First-principles data

ZnSc2S4 thiospinel was studied in a model fitted to full electron-phonon transport (PBEsol, on bands fitted to HSE06's, with spin-orbit coupling), where its best power factor with holes, as a mean over directions, by a model fitted to full matrix elements equals 7.9 μW/(cm K²). Within Boltzmann equation in PBEsol, cubic ordered Hg0.75Cd0.25Te (#215) (temperature: 300) is found to have a mean width of the phonons, as a share of their frequency, at 300 K by the Boltzmann equation in PBEsol of 3.84 % and a share of the lattice thermal conductivity that is tunnelling between modes at 300 K by the Boltzmann equation in PBEsol of 5.77 %.